Calculated properties

| crystal | symmetry | system | theory | remark | result | experiment |
|---|---|---|---|---|---|---|
| GaIn3N4 | R-3m, rhombohedral | neutral Ga-on-In antisite (Ga_{In}) (site 2 of 2), 32 atoms/cell | HSE06 | - | calculated width of the largest electronic gap close to EF 1.036 eV; calculated highest occupied to lowest unoccupied eigenvalue gap 1.036 eV | - |
| pyrite-type GeN2 | - | Sn incorporated on the Ge sublattice (Sn_{Ge}), on 1 of 8 sublattice sites | HSE06 | - | calculated width of the largest electronic gap close to EF 3.528 eV; calculated highest occupied to lowest unoccupied eigenvalue gap 3.528 eV | - |
| α-RbN3 | I4/mcm | - | DD-RSH-CAM | - | calculated width of the largest electronic gap close to EF 7.804 eV; calculated highest occupied to lowest unoccupied eigenvalue gap 7.804 eV | - |
| CrLi2O2F | P-3m1, trigonal | Co incorporated on the Li sublattice (Co_{Li}), on 1 of 8 sublattice sites | HSE12 | not the ground state | calculated width of the largest electronic gap close to EF 2.954 eV; calculated highest occupied to lowest unoccupied eigenvalue gap 2.954 eV; total spin moment ms of the cell 14 μ_B; maximum local spin moment 2.611 μ_B | - |
| In2Cu2S3Te | C2, monoclinic | - | PBE0-1/3 | - | calculated width of the largest electronic gap close to EF 2.549 eV; calculated highest occupied to lowest unoccupied eigenvalue gap 2.549 eV | - |
| In2BaTe4 | P4/nbm, tetragonal | neutral In monovacancy (V_{In}) (site 1 of 2), 28 atoms/cell | DD-r2SCANH | - | calculated width of the largest electronic gap close to EF 0.577 eV; calculated highest occupied to lowest unoccupied eigenvalue gap 0.278 eV; total spin moment ms of the cell 1 μ_B; maximum local spin moment 0.218 μ_B | - |
| rhombohedral graphite (carbon) | - | substitutional Se atom (Se_{C}), on 1 of 50 sublattice sites | r2SCAN+rVV10 | - | calculated width of the largest electronic gap close to EF 0.425 eV; calculated highest occupied to lowest unoccupied eigenvalue gap 0.425 eV | undoped C (diamond, Fd-3m): band gap = 5.48 eV (CVD) |
| sodalite-type Mg4P6N12S | - | - | HSE06 | - | calculated width of the largest electronic gap close to EF 6.366 eV; calculated highest occupied to lowest unoccupied eigenvalue gap 6.366 eV | - |